Calculated properties

L12 TiPt3 (space group Pm-3m), gadolinium incorporated on the titanium sublattice, sublattice concentration 1/8 by GGA-PBEsol -> substitutional energy -0.39 eV
D03 Fe3Al, ruthenium incorporated on the aluminum sublattice, sublattice concentration 1/8 by GGA-PBEsol -> substitutional energy 1.39 eV
Ga5AlN5As (space group P3m1), cadmium incorporated on the gallium sublattice (site 1 of 5), sublattice concentration 1/20 by HSE (remark: doubtful: it includes the strain energy of another functional's geometry) -> substitutional energy 1.65 eV
BaY2O4 (space group Cmcm), lanthanum incorporated on the barium sublattice, sublattice concentration 1/4 by GGA-PBEsol -> substitutional energy -0.31 eV
ZrPtGa (space group P-62c), scandium incorporated on the zirconium sublattice, sublattice concentration 1/12 by HSE -> substitutional energy -0.19 eV
alpha-CdP2, bromine incorporated on the phosphorus sublattice (site 2 of 2), sublattice concentration 1/16 by r2SCAN+rVV10 -> substitutional energy 0.16 eV
Nb2GaC (space group R-3m), In substituting for Ga, 1 in 7 by r²SCAN -> substitutional energy 0.39 eV
MoAl4 (space group Cm), germanium incorporated on the aluminum sublattice (site 1 of 7), sublattice concentration 1/24 by r²SCAN -> substitutional energy 0.36 eV